Computed values

Calculations on a ruthenium dopant on a titanium site in Si₂Ti (space group Fddd, no. 70) (cell axes in order of increasing length a, b, c) with DFT (r2SCAN) yield a point-defect relaxation volume from a 192-site supercell calculation of -5.9 Å^3, a minimum interatomic distance between the defect atom and Si of 2.53 angstrom and a Bader net charge of the ruthenium atom forming the defect of -0.68 e.